Computed values

- monoclinic Co1 Ni3 Si4 (Pm), uniaxial [010] strain of +1%: PBEsol electronic DOS in a window of about ±0.2 eV centered on the Fermi energy 0.283 states/eV per atom